Computed values

Within ωB97X-D3(BJ), gas-phase ligand exchange between InF3 and GeH4 to form InHF2 and GeH3F is found to have a length of the newly formed In–H bond in the first product of 1.68 Å, a Mayer bond order (MBO) of the newly formed In–H bond in the first product of 0.96, a q_Hirshfeld(In) in product 1 of 0.80 e, a distance between the newly bonded Ge and F atoms in the second product of 1.75 Å, a Mayer's bond order for the new germanium-fluorine bond in the second-listed product of 0.92 and a Hirshfeld partial charge q(Ge) in the second product of 0.41 e.
A Ga atom (neighbours O at 1.82, 1.83 and 1.86 Å; H at 1.64 Å; nearest metal Ga at 3.01 Å; 1.64 Å from the defect) at an O vacancy holding two H (charge +2; as one H on metal and a hydroxyl; the missing O was bonded to 1 In and 2 Ga; nearest metals Ga at 1.9 Å, In at 1.9 Å, Ga at 3.1 Å, Ga at 3.2 Å and Ga at 3.6 Å) in amorphous In-Ga-Zn oxide (In:Ga:Zn = 2:3:1) was studied in LAK on r2SCAN geometries (remark: such values missed their lab check; a learned potential made the glass; includes a lasting rearrangement of the glass), where its gallium-71 quadrupolar coupling C_Q equals 11.7 MHz and its η_Q equals 0.24.
the cleavage of the Ti–O bond of the titanium silicate cluster model Ti(OH)3-OSi(OH)3 by HF2⁻ in water (3 added explicit waters, c(etchant) = 1 mol/L, via initial addition of the new group to the metal) was studied in PBE0-D3(BJ)/SMD//B3LYP-D4 (remark: this method missed its lab check; the metal has fewer neighbors than in many solids, so may react far more easily than its film; the metal may hold too few waters; ωB97M-V's barriers on metals are below measured ones; forms with a further bridge, which can be much lower, were left out), where its Gibbs energy of activation at 25 °C taken as the largest increase from the reactants or any preceding minimum equals 26.8 kJ mol⁻¹ and its log10 of the Eyring rate constant per bond (s⁻¹) at 25 °C and 1 M etchant equals 8.1.
intermetallic CaAg2 (space group Imma, No. 74) ((101)-oriented single crystal, current in the (101) plane at 90° to [11-1], completely diffuse boundary scattering at the surfaces) was studied in r2SCAN + a Boltzmann size-effect model (remark: not checked against measurements; its bulk resistivity comes from a calculation that missed its lab check), where its line resistivity at 295 K (5 nm CD, aspect ratio 1) equals 46.8 uOhm cm, its line resistivity at 295 K (10 nm CD, aspect ratio 1) equals 27.8 uOhm cm and its line resistivity at 295 K (20 nm CD, aspect ratio 1) equals 18.1 uOhm cm.
The etch step (*Si)2(*SiH)Si(NH2) + HBr(g) → (*Si)2SiBr(NH2) + *SiH2 (HBr breaking the Si-Si dimer bond) on (2×1)-reconstructed Si(100) surface with one NH2/H pair on every dimer and all NH2 on the same side of the row (supercell cross-section 1.18 nm²) was studied in HSE06-D3(BJ)//r2SCAN+rVV10 with a ωB97M-V cluster correction (remark: r2SCAN+rVV10 missed its lab check on barriers; a higher saddle may lie on the way; a proton is already shared or passed in the adsorbed state), where its activation barrier relative to the adsorbed reactants equals 1.67 eV.
Within DFT-r2SCAN, F interstitial migration in tantalum hemicarbide (space group P-3m1, No. 164) (highest saddle point for diffusion in the (001) plane, F coordinated by 3 Ta and 1 C) is found to have a vibrational quantum of F for the lower of two modes orthogonal to the reaction coordinate (rigid host) of 63 meV and a vibrational quantum of F for the higher of two modes orthogonal to the reaction coordinate (rigid host) of 75 meV.
Within DFT-r2SCAN, K migration by the vacancy mechanism in HfN (space group Fm-3m) (on Hf's site, paired with a vacancy of Hf) is found to have a Q_Bader(K), lowest-energy state of 0.60 e, a m_K, lowest-energy state of 0 μB, a relaxation volume in the lowest-energy state of 3.9 Å³ and a closest K-N contact in the lowest-energy structure of 2.42 Å.
Within transition-state theory with Eckart tunneling on PW6B95-D3(BJ)//ωB97X-D3(BJ), the reaction of SiI(OCH3)3 with HI to form SiI2(OCH3)2 and CH3OH in the gas phase (remark: the same calculation in ωB97M-V missed its lab check on rates) is found to have a log10 rate constant (cm3 molecule-1 s-1, 100 °C, high-P limit) of -25.4, a log10 rate constant (cm3 molecule-1 s-1, 200 °C, high-P limit) of -23.0, a log10 rate constant (cm3 molecule-1 s-1, 300 °C, high-P limit) of -21.4 and a log10 rate constant (cm3 molecule-1 s-1, 400 °C, high-P limit) of -20.2.
Within r2SCAN+rVV10, an O atom (in GeH3O3; bonded to 2 O) of the adsorbed product of the step O-GeH3* + O3 → O-GeH2(OOOH)* (earlier: Ge2H6 binds at O-H and loses GeH3 as GeH4; GeH3 = germyl) on α-cristobalite SiO2(101) slab with single (Q3) silanols at a coverage of 4.9 nm⁻² (0.61 nm⁻² coverage) (remark: the product may have lower forms) is found to have a shortest O–O bond of 1.43 Å, a longest O-O bond distance of 1.45 Å and a height above the topmost non-hydrogen atom of the adsorbate-free surface of 2.5 Å.
Si substituting for Ti at the Σ5 (210)[001] symmetric tilt grain boundary in rock-salt TiN (one solute atom per 0.80 nm²) was studied in RPBE (remark: not checked against measurements; the solute relaxes over 1 Å off that site), where its E_seg,min (from a substitutional site in bulk TiN, negative if bound) equals -0.64 eV.
Within LAK on r2SCAN geometries, an O atom (bonded to 3 In and 1 Ga; 2.57 Å from the defect) at interstitial H (charge -1; as H on metal; nearest metals In at 1.8 Å, In at 2.3 Å, In at 2.7 Å, In at 3.0 Å and Ga at 3.2 Å) in amorphous In-Ga-Zn-O (In:Ga:Zn = 3:1:1) (remark: such values missed their lab check; a learned potential made the glass; usually not the lowest form at this charge) is found to have an oxygen-17 quadrupolar coupling C_Q of -3.21 MHz.
The etch step (*Ge)2(*GeH)Ge• + C2F6(g) → (*Ge)2(*GeH)GeF + CF3(CF2)(g) (the dangling bond taking F from C2F6) on Ge(100)-(2×1), with one H on each dimer atom (1.28 nm² cell) was studied in HSE06-D3(BJ)//r2SCAN+rVV10 (remark: this method missed its lab check on barriers; semilocal DFT tends to lower or remove radicals' barriers), where its activation barrier relative to the adsorbed reactants equals 1.54 eV, its transition-state energy relative to the separated reactants equals 1.34 eV, its reverse barrier height measured from the adsorbed product state equals 1.01 eV and its effective barrier (largest energy rise from an earlier to a later state along the pathway, including desorption) equals 1.54 eV.
A Pt substitutional on Ge in tetragonal germanium dioxide (charge +1, spin 1/2, about D2h symmetry, nucleus: O with 1 Pt at 1.91 Å and 2 Ge at 1.92 Å, 1.91 Å from the atom with the most spin, mean of 2 alike) was studied in DD-PBE0 on HSE06 geometries, where its Fermi contact hyperfine coupling a_iso of ¹⁷O equals -15.2 MHz, its uniaxial hyperfine constant b of the oxygen-17 nucleus (A∥ = a + 2b) equals -26.4 MHz and its Voronoi spin population of the atom equals 0.152 electrons.
A complex of a S substitutional on As and H in an interstitial position in gallium arsenide (lowest-energy configuration for each charge state) was studied in DFT-r2SCAN, where its relaxation volume ΔV_rel of the 0 charge state equals 3.2 Å³, its dE_f/dε for biaxial strain in the (001) plane, tension positive, q = 0 equals -17 meV/%, its rate of change of the formation energy with uniaxial-stress tensile strain along [110], q = 0, lowest value over orientations equals -20 meV/% and its highest slope of formation energy vs. tensile strain among defect orientations, uniaxial stress along [110], charge 0 equals 3 meV/%.
Within PBEsol on HSE06 geometries, a Be substitutional on Si in zinc-blende silicon carbide (3C polytype, charge 0, spin 1, about C2v symmetry, nucleus: Si with 4 C at 1.87 to 1.90 Å, 1.87 Å from the atom with the most spin, mean of 4 alike) (remark: the isotropic part lacks core polarization) is found to have a Fermi-contact hyperfine coupling a for silicon-29 of 7.48 MHz and a b(²⁹Si) (A∥ = a + 2b) of -0.41 MHz.
Within HISS, C_i near the SiO2/4H-SiC(11-20) interface (1.3 Å into the amorphous SiO2 from interface 2, bonded to 1 C + 1 H + 1 O + 1 Si at charge +2, bonded to 1 O + 2 Si at charge -2) (remark: one site in one model; a metastable level in HSE06; the defect moves or rebonds away from this site; the same calculation in HSE06 missed its lab check) is found to have a thermodynamic transition level ε(+2/+1) relative to the 4H-SiC valence band maximum of 1.58 eV and a thermodynamic transition level ε(+1/0) relative to the 4H-SiC valence band maximum of 0.55 eV.
a single Ir impurity in hydrogenated a-SiC with 42% H (defect charge -1, E_F at mid-gap, mean over cells (lowest-energy site in each)) was studied in DFT-r2SCAN (remark: not checked against measurements; the glass is a bond-switching model), where its formation energy in the Ir-rich limit (bulk Ir reference) equals 0.58 eV and its solution energy with a gas-phase Ir atom as reference equals -6.53 eV.
Within DFT-r2SCAN, Zr on La's site next to interstitial H in hexagonal La2O3 (space group P-3m1) (charge 0, C1 but nearly Cs symmetry, local vibrational mode: the 2nd highest of 5) (remark: the structure may be metastable in r2SCAN) is found to have a harmonic frequency shift on replacing the defect's hydrogen with deuterium of -245.0 1/cm and a H/D wavenumber ratio in the harmonic approximation on deuteration of the defect of 1.357.
Within rev-vdW-DF2, the reaction SiH3Cl* → SiH3* + Cl* on Si-terminated HfSi(210) (axes b < c < a) (remark: it probably has a faster way to split) is found to have a transition-state Si–Cl bond length for the bond being broken of 2.56 Å, a modulus of the imaginary harmonic frequency of the transition structure on a rigid slab of 113 1/cm, a total net Bader charge of the adsorbed species in the TS geometry of -0.89 e and a zero-point vibrational energy correction to the forward reaction barrier of -0.02 eV.
a free-standing (111) film of 6 cation layers cut from cubic (fluorite, Fm-3m) CeO2 (1×2 cell, bare, doped with 2 La for Ce and 1 O vacancy per 102 Å² cell, dopants in the middle layers) was studied in r2SCAN+rVV10 (remark: not checked against measurements), where its layer-resolved mean bond-vector change on doping, cation layer 1 from either surface, face-averaged equals 0.01 Å, its layer-resolved mean bond-vector change on doping, cation layer 2 from either surface, face-averaged equals 0.04 Å and its layer-resolved mean bond-vector change on doping, cation layer 3 from either surface, face-averaged equals 0.18 Å.
Within DFT-r2SCAN, the nickel monosilicide (100) surface (space group Pnma, No. 62) (MnP-type, b < a < c convention, 15.3 Å slab, 1×1-relaxed, 0.73 Å spacing between the planes at the cut, Si outermost on both faces, Si site 1.65 Å below the outermost atom) (remark: may depend on the slab's thickness) is found to have a vertical shift from the bulk lattice site (positive towards the vacuum) of 0.09 Å, an in-plane shift Δr_∥ from the bulk lattice site of 0.01 Å, a Bader charge of 0.65 e and a shortest Si-Ni interatomic distance of 2.215 Å.
Within PBEsol + Landauer transport, Ti at the Σ3 (111)[1-10] symmetric tilt grain boundary (coherent twin) in fcc Al (substituting for Al, 1.21 solute atoms per nm²) (remark: the same calculation in r2SCAN missed its lab check on pure metals' clean boundaries; the solute hardly binds there; the solute's site lies off the boundary plane; may not be converged) is found to have an excess specific resistance relative to the clean boundary of 0.127 fΩ m², a resistance-area product of 0.259 fΩ m², an electron reflection coefficient R (mean) of 27.6 % and a Landauer G/A of 1.066 ×10¹⁵ S/m².
The reaction Si-H + HCl → Si-Cl + H2 of one molecule with one Si-H bond in Si-rich hydrogenated amorphous silicon nitride (a-SiN:H, 13 at.% H, Si52N56H16 supercell) (at one 1.5 Å bond picked for a low transition state and for a low product, with the attacked Si bonded to 1 H, 2 N and 1 Si, and the leaving H to 1 Si) was studied in r2SCAN+rVV10 (remark: barely checked against measurements; the glass is a bond-switching model; probably about 0.2 eV too low, to judge by coupled cluster on molecules), where its TS energy (relative to the isolated molecule and bare glass) equals 0.17 eV and its energy barrier relative to the most stable pre-reaction complex at the bond equals 0.55 eV.
As substituting for Si at the coincidence interface of Pnma NiSi(010) with Ta-terminated WC-type TaN(0001) (one solute atom per 1.42 nm², matched at 5:19 surface cells, rotated by 7.4°, TaN strained by 3.5% and -3%) was studied in DFT-PBEsol (remark: the same calculation in r2SCAN missed its lab check; an idealized interface, with no sites tried inside the TaN; the conductor would break within itself first), where its Rice-Wang change in work of separation per solute atom, solute on the NiSi fracture surface (negative if embrittling) equals -0.97 eV.